[RPBE//rev-vdW-DF2] C2H4 adsorbed on Ir(100), cell cross-section 1.19 nm^2: coverage-averaged adsorption energy at 5.9/nm², per adsorbate, negative when stable = -0.46 eV, coverage-averaged adsorption energy at 6.7/nm², per adsorbate, negative when stable = -0.33 eV
[optB88-vdW//rev-vdW-DF2] an adlayer of CH2CHCHCH2 on Rh(100), 1.16 nm² cell (remark: at best metastable in rev-vdW-DF2; a forced packing, past saturation): coverage-averaged adsorption energy at 4.3/nm², per adsorbate, negative when stable = -1.45 eV
[RPBE//rev-vdW-DF2] an adlayer of NH3 on Al-terminated NiAl(100), 1.0 nm² cell (remark: not checked against measurements): coverage-averaged adsorption energy at 1.0/nm², per adsorbate, negative when stable = -0.91 eV, coverage-averaged adsorption energy at 2.0/nm², per adsorbate, negative when stable = -0.87 eV, coverage-averaged adsorption energy at 3.0/nm², per adsorbate, negative when stable = -0.82 eV, coverage-averaged adsorption energy at 4.0/nm², per adsorbate, negative when stable = -0.75 eV, coverage-averaged adsorption energy at 5.0/nm², per adsorbate, negative when stable = -0.60 eV, coverage-averaged adsorption energy at 6.0/nm², per adsorbate, negative when stable = -0.52 eV
[rev-vdW-DF2] CO adlayer on the Al/Ru-terminated RuAl(110) surface, cell cross-section 1.01 nm^2 (remark: not checked against measurements): coverage-averaged adsorption energy at 1.0/nm², per adsorbate, negative when stable = -2.26 eV, coverage-averaged adsorption energy at 3.9/nm², per adsorbate, negative when stable = -2.31 eV, coverage-averaged adsorption energy at 5.9/nm², per adsorbate, negative when stable = -2.31 eV, coverage-averaged adsorption energy at 7.9/nm², per adsorbate, negative when stable = -2.27 eV, coverage-averaged adsorption energy at 8.9/nm², per adsorbate, negative when stable = -2.13 eV, coverage-averaged adsorption energy at 9.9/nm², per adsorbate, negative when stable = -2.01 eV